DFT (PBEsol) run on hexagonal SrAgAl (space group P-62m) finished: average volume per atom = 24 A^3/atom